DFT results

Task: estimate the DFT-r2SCAN result for a (010)-oriented surface of PbCd3Se2Te2 [Amm2] (5.0-Å-thick slab).
Answer: ionization energy 5.32 eV

Task: estimate the DFT-HSE06 result for a neutral Pb-on-Se antisite (next to 3 Pb) in a sheet of PbSnSe2 (36-atom cell) (remark: doubtful).
Answer: ionization energy 5.38 eV